{"compound": "BaNb7O9", "space_group": "P4/mmm, tetragonal", "system": "r2SCAN-optimized geometry", "method": "hybrid DFT (HSE06)", "product ρλ of resistivity and mean free path (constant mean free path, along a) [×10⁻¹⁶ Ω m²]": 24.2, "product ρλ of resistivity and mean free path (constant mean free path, along c) [×10⁻¹⁶ Ω m²]": 159, "product ρλ of resistivity and mean free path (constant mean free path, from the conductivity's mean over directions) [×10⁻¹⁶ Ω m²]": 33.7}
{"compound": "α-aluminium oxide", "system": "point defect Cd_{Al}, in the q = -1 charge state", "method": "DFT (PBEsol)", "on-site force constant of Cd (softest direction) [eV/Å²]": 10.9, "on-site force constant of Cd (intermediate direction) [eV/Å²]": 23.7, "on-site force constant of Cd (stiffest direction) [eV/Å²]": 23.7}
{"compound": "bare Ag(111)", "system": "ordered monolayer of the thiol C8H18S (R-SH → RS* + ½ H2, R = octyl), 5.56 molecules per nm², 2 per cell", "method": "rev-vdW-DF2", "remark": "not checked against measurements; without the metal adatoms that real thiolates bind", "reaction energy per molecule (from the uncoated surface and the gas, negative if favourable) [eV]": -1.27, "reaction energy per area (from the uncoated surface and the gas, negative if favourable) [eV/nm²]": -7.0}
{"compound": "free pair of neutral phosphorus and lead atoms", "system": "lowest-energy electronic solution found, vs. two non-interacting atoms", "method": "scalar-relativistic ωB97M-V", "remark": "not checked against measurements; lacks spin-orbit coupling, which matters here", "interaction energy (1.6 Å apart) [eV]": 9.691, "interaction energy (1.8 Å apart) [eV]": 2.066, "interaction energy (2 Å apart) [eV]": -1.105, "interaction energy (2.2 Å apart) [eV]": -2.218}
{"compound": "glassy InGaZnO4", "system": "O atom (bonded to 1 In, 2 Ga and 1 Zn; 3.33 Å from the defect) at an O vacancy holding one H (charge -1; as H on metal; the missing O was bonded to 2 In, 1 Ga and 1 Zn; nearest metals In at 1.6 Å, In at 2.0 Å, Zn at 2.2 Å, Ga at 3.3 Å and Ga at 3.4 Å)", "method": "HSE06 on r2SCAN geometries", "remark": "such values missed their lab check; a learned potential made the glass; metals trap two of the electrons, and in HSE06 such forms are almost never as stable as charge +1", "quadrupole coupling C_Q of ¹⁷O [MHz]": 3.24}
{"compound": "diamond-cubic Ge", "space_group": "Fd-3m", "system": "C on Ge's site, neutral, 1e20 defects/cm³", "method": "HSE06 (partly with r2SCAN force constants) + T-matrix and Boltzmann transport", "remark": "the same calculation in r2SCAN missed its lab check", "mean phonon-defect scattering rate from the force-constant change alone (0.5 THz) [ns⁻¹]": 0.0031, "mean phonon-defect scattering rate from the force-constant change alone (1 THz) [ns⁻¹]": 0.070, "mean phonon-defect scattering rate from the force-constant change alone (1.5 THz) [ns⁻¹]": 0.70, "mean phonon-defect scattering rate from the force-constant change alone (2 THz) [ns⁻¹]": 8.1, "mean phonon-defect scattering rate from the force-constant change alone (3 THz) [ns⁻¹]": 61, "mean phonon-defect scattering rate from the force-constant change alone (4 THz) [ns⁻¹]": 56}
{"compound": "bare Pt(111) following oxygen adsorption, 15.0 × 10¹⁴ cm⁻² O added", "system": "reaction H2O(g) → O(surface) + H2(g), 0.80 nm^2 surface supercell", "method": "r2SCAN+rVV10", "remark": "this method missed its lab check; a rebuilt layer, which a real surface needn't reach; r2SCAN+rVV10's magnetism here may be an artefact", "mean reaction energy (from zero up to this coverage) [eV]": 1.58}
{"compound": "C", "space_group": "Fd-3m", "system": "interstitial Zn, charge -1, 1 unpaired electron, no free-carrier scattering, 1e20 defects/cm³", "method": "r2SCAN + T-matrix and Boltzmann transport", "remark": "this method missed its lab check on dopants that give free carriers; leaves out scattering by the defect's spin or reorientation", "mean phonon-defect scattering rate from the force-constant change alone (4 THz) [ns⁻¹]": 0.39, "mean phonon-defect scattering rate from the force-constant change alone (6 THz) [ns⁻¹]": 3.0, "mean phonon-defect scattering rate from the force-constant change alone (8 THz) [ns⁻¹]": 110, "mean phonon-defect scattering rate from the force-constant change alone (12 THz) [ns⁻¹]": 70, "mean phonon-defect scattering rate from the force-constant change alone (16 THz) [ns⁻¹]": 170, "mean phonon-defect scattering rate from the force-constant change alone (24 THz) [ns⁻¹]": 150}
{"compound": "c-silicon", "system": "point defect Zn_{i}, net charge: +1, unpaired electrons: 1", "method": "HSE06 (partly with r2SCAN force constants) + T-matrix", "remark": "not checked against measurements; leaves out scattering by the defect's spin or reorientation", "resonant phonon-scattering frequency [THz]": 2.6}
{"compound": "clean Mo(110)", "system": "tricarbonyl(trimethylenemethane)ruthenium adsorbed on a full inhibitor layer of butanethiol (bound by BuSH → C4H9S* + ½ H2; 5.9 per nm²), less one molecule per cell,, simulation cell cross-section 1.54 nm²", "method": "rev-vdW-DF2//r2SCAN+rVV10", "remark": "not checked against measurements", "molecular adsorption energy (negative if bound) [eV]": -0.34}
{"compound": "SiMe2(NMe2)2 adsorbed on bare Ru(0001)", "system": "coverage 0.99 per nm², intact", "method": "rev-vdW-DF2", "shortest bond from adsorbate N to surface Ru [Å]": 2.32}
{"compound": "(-111)-oriented monoclinic HfO2 after surface hydroxylation (2.3 × 10¹⁴ terminal and 2.3 × 10¹⁴ bridging OH groups/cm²)", "system": "surface Hf atom (bonded to 6 O, and to F of the adsorbate; 1.6 Å below the adsorbate-free surface's top heavy atom; one of 2 alike) beside intact adsorbed ClF3, coverage 0.76 × 10¹⁴ cm⁻²", "method": "PBEsol ΔSCF on r2SCAN+rVV10 geometries", "remark": "its lab check passed, but had no case like this; partly dissociated, with a bond stretched by over 18%; its calibration, in a metal, may not carry over; at best metastable, as a reacted form is lower; less sure for a transition metal in a compound", "core-level Hf 4f7/2 binding energy (from the vacuum level of the adsorbate-free surface, calibrated to one measured line) [eV]": 21.20}
{"compound": "β-Si3N4(0001) with 6.0 Cl and 6.0 NH per nm²", "system": "etch step (*N)2(*NH)SiCl + HCl(g) → (*N)2SiCl2···*NH2 (HCl adding across the Si-N back bond (to *NH)), 1.50 nm² cell", "method": "transition-state theory on RPBE//r2SCAN+rVV10", "remark": "r2SCAN+rVV10 missed its lab check on barriers", "log10 of the rate of crossing the barrier in s⁻¹ (from the gas at 1 Torr, per free site, 25 °C)": -42.1, "log10 of the rate of crossing the barrier in s⁻¹ (from the gas at 1 Torr, per free site, 250 °C)": -23.2, "log10 of the rate of crossing the barrier in s⁻¹ (from the gas at 1 Torr, per free site, 600 °C)": -13.1}
{"compound": "free pair of neutral potassium and strontium atoms", "system": "lowest-energy electronic solution found, vs. two non-interacting atoms", "method": "scalar-relativistic LDA", "remark": "not checked against measurements", "interaction energy (1.2 Å apart) [eV]": 67.85, "interaction energy (1.3 Å apart) [eV]": 47.92, "interaction energy (1.4 Å apart) [eV]": 34.33, "interaction energy (1.5 Å apart) [eV]": 24.79, "interaction energy (1.6 Å apart) [eV]": 17.97, "interaction energy (1.8 Å apart) [eV]": 9.697}
{"compound": "amorphous In-Ga-Zn-O (In:Ga:Zn = 10:1:1)", "system": "O atom (neighbours In at 2.08 Å (which has 5 O), In at 2.17 Å (5 O), In at 2.31 Å (6 O), In at 2.42 Å (6 O); 2.47 Å from the defect) at an O vacancy (charge +2; the missing O was bonded to 4 In; nearest metals In at 2.3 Å, In at 2.4 Å, In at 2.4 Å, In at 2.8 Å and In at 3.4 Å)", "method": "LAK on r2SCAN geometries", "remark": "such values missed their lab check; a learned potential made the glass", "quadrupole coupling C_Q of ¹⁷O [MHz]": 2.51, "field-gradient asymmetry η": 0.38}
{"compound": "gaseous GaF(OCH3)2", "method": "ωB97M-V//r2SCAN+rVV10", "remark": "only r2SCAN+rVV10 has a lab check's verdict", "dimerisation energy (per dimer, negative if bound) [eV]": -2.31}
{"compound": "amorphous SiO2 with 4.1×10¹⁴ OH/cm²", "system": "dicarbonyl(cyclopentadienyl)(ethyl)ruthenium adsorbed, 1.45 nm² slab cell, gas phase at 10 Pa", "method": "transition-state theory on rev-vdW-DF2//r2SCAN+rVV10", "remark": "not checked against measurements; one patch of a glass that a learned potential made; the slab has a lower form", "log10 of the equilibrium fractional coverage by the intact molecule, ignoring reactions (250 °C)": -6.9}
{"compound": "CNCNC_ads on nickel (111)", "method": "optB88-vdW//rev-vdW-DF2", "remark": "the same calculation in rev-vdW-DF2 missed its lab check", "formation energy (against CH4(g), NH3(g) and H2(g)) [eV]": 6.77}
{"compound": "B3 aluminium phosphide", "system": "point defect F_{P}, F relaxes away from the ideal site, net defect charge +2, phonon scattering by carriers not included", "method": "HSE06 (partly with r2SCAN force constants) + T-matrix and Boltzmann transport", "remark": "the same calculation in r2SCAN missed its lab check on dopants that give free carriers; the defect's scattering is probably a little low", "threshold defect concentration (lowering the lattice thermal conductivity at 300 K by 10%) [cm⁻³]": 4.2e+18, "threshold defect concentration (lowering the lattice thermal conductivity at 300 K by 50%) [cm⁻³]": 5.3e+19}
{"compound": "gaseous bromine trifluoride (BrF3)", "system": "Br atom (bonded to 3 F), free molecule", "method": "RPBE ΔSCF on r2SCAN+rVV10 geometries", "core-level Br 3d5/2 binding energy (from the vacuum level, calibrated to one measured line) [eV]": 81.77, "core-level Br 3d5/2 binding-energy shift (relative to Br bonded to H in gaseous HBr) [eV]": 4.41}
{"compound": "the gas-phase reaction Si(OMe)3(OSiH3) → Si(OMe)3 + OSiH3", "method": "PBE0-D3(BJ)", "Si-O distance to the leaving ligand in the reactant [Å]": 1.622, "total Wiberg-Mayer bond order to the leaving ligand": 0.76, "relaxed force constant of the bond that breaks [N/m]": 496, "Bader charge on the leaving ligand in the reactant [e]": -0.83, "electronic dissociation energy to unrelaxed fragments [kJ/mol]": 588}
{"compound": "3C-silicon carbide", "system": "point defect Rh_{C}, chemical potentials referenced to the elemental phases", "method": "rev-vdW-DF2 with HSE06 band edges", "remark": "not converged with the cell's size; not checked against measurements", "formation energy with Fermi level in mid gap [eV]": 3.07, "most stable charge with Fermi level in mid gap [e]": 1}
{"compound": "the reaction SiBr3Cl* → SiBr3* + Cl* on Si-terminated C49-TiSi2(021) (axes a < c < b)", "method": "harmonic transition-state theory on optB88-vdW//rev-vdW-DF2", "remark": "the same calculation in rev-vdW-DF2 missed its lab check on barriers", "log10 of the forward rate constant in s⁻¹ (200 °C)": 6.7, "log10 of the forward rate constant in s⁻¹ (300 °C)": 7.8, "log10 of the forward rate constant in s⁻¹ (400 °C)": 8.5, "log10 of the backward rate constant in s⁻¹ (300 °C, per site at unit coverages)": -2.8, "log10 of the reaction probability per collision from the gas (300 °C)": -4.8}
{"compound": "the (40-43) twin boundary in WC-type WC", "method": "DFT (r2SCAN)", "remark": "not checked against measurements", "grain boundary energy [J/m²]": 3.666, "excess volume per area [Å]": 0.24}
{"compound": "AlN with an amorphous structure", "system": "reaction Al-N + H2 → Al-H + H-N of one molecule with one Al-N bond, at one 2.06 Å bond picked as typical, with the attacked Al bonded to 4 N, and the leaving N to 5 Al at angles of 90°, 96°, 110° and 154° to the bond", "method": "rev-vdW-DF2 on r2SCAN+rVV10 geometries", "remark": "the same calculation in r2SCAN+rVV10 missed its lab check on reaction energies; a learned potential made the glass; other bonds change too; the search is unsure in glasses with a metal; the molecule falls apart with no barrier; includes a lasting rearrangement of the glass", "reaction energy (from the free gas and the empty glass, negative if favourable) [eV]": 1.59}
{"compound": "Ga2LiPd", "space_group": "Fm-3m, cubic", "system": "r2SCAN-optimized geometry", "method": "r2SCAN + SOC + Boltzmann transport with a constant mean free path", "remark": "not checked against measurements", "transverse orbital magnetoresistance Δρ/ρ (averaged over three axes, with field times mean free path at 100 T nm) [%]": 0.65, "transverse orbital magnetoresistance Δρ/ρ (averaged over three axes, with field times mean free path at 1000 T nm) [%]": 19, "longitudinal orbital magnetoresistance Δρ/ρ (averaged over three axes, with field times mean free path at 100 T nm) [%]": 0.53, "longitudinal orbital magnetoresistance Δρ/ρ (averaged over three axes, with field times mean free path at 1000 T nm) [%]": 18}
{"compound": "gaseous TiFCl2⁺", "system": "singlet, cation of: dichlorofluorotitanium", "method": "ωB97X-D3(BJ)", "harmonic wavenumber (mode 1 of 6 in ascending order) [cm-1]": 114, "harmonic wavenumber (mode 2 of 6 in ascending order) [cm-1]": 143, "harmonic wavenumber (mode 3 of 6 in ascending order) [cm-1]": 181, "harmonic wavenumber (mode 4 of 6 in ascending order) [cm-1]": 524, "harmonic wavenumber (mode 5 of 6 in ascending order) [cm-1]": 604, "harmonic wavenumber (mode 6 of 6 in ascending order) [cm-1]": 866}
{"compound": "aqueous oxidation of the Ge-Si bond of GeH2(SiH3)-SiH3 (a cluster model of SiGe) by peracetic acid with HF", "system": "1 mol dm⁻³ preassociated etchant, 3 further water molecules treated explicitly, oxidation in one elementary step", "method": "ωB97M-V/SMD//B3LYP-D4", "remark": "this method missed its lab check", "electronic energy of the reactant complex relative to the separated reactants [kJ/mol]": -22.2, "electronic energy of the transition state relative to the separated reactants (Ge-O forms, Si-O forms, Ge-Si breaks, O-O breaks and 2 H transfers) [kJ/mol]": 63.8, "electronic energy of the product complex relative to the separated reactants [kJ/mol]": -463.5}
{"compound": "RhO(hfac)(a) → RhO(a) + hfac(a) on the rhodium (211) surface", "system": "hfac: hexafluoroacetylacetonate", "method": "r2SCAN+rVV10//rev-vdW-DF2", "remark": "the same calculation in rev-vdW-DF2 missed its lab check; the barrier may be too low, as DFT didn't follow the whole path; the saddle is mainly another motion than the bond's breaking; the slab's lower magnetic state isn't used", "activation barrier from the adsorbed reactant [eV]": 0.70}
{"compound": "dissociation of gaseous C3F3 into CF2 and C2F", "system": "parent molecule: trifluoropropargyl radical", "method": "PBE0-D3(BJ)//ωB97X-D3(BJ)", "remark": "not checked against measurements", "bond dissociation energy at 0 K [eV]": 4.45}
{"compound": "the gas-phase dissociation Sb(SiH3)3 → Sb(SiH3)2 + SiH3", "method": "B2GP-PLYP-D3(BJ)//ωB97X-D3(BJ)", "remark": "not checked against measurements", "bond dissociation energy at 0 K [eV]": 2.55}
{"compound": "amorphous Ga-Zn oxide (Ga:Zn = 2:1)", "system": "O atom (bonded to 2 Ga and 2 Zn; 3.00 Å from the defect) at an O vacancy (charge 0; the missing O was bonded to 2 Ga and 1 Zn; nearest metals Ga at 1.5 Å, Ga at 1.7 Å, Zn at 2.2 Å, Ga at 3.2 Å and Ga at 3.3 Å)", "method": "HSE06 on r2SCAN geometries", "remark": "such values missed their lab check; a learned potential made the glass", "quadrupole coupling C_Q of ¹⁷O [MHz]": -3.42}